CaAgNiP2 (I-4m2) by DFT-PBEsol → near-Fermi-level density of states (DOS, window half-width ≈ 0.2 eV) 0.260 states/eV per atom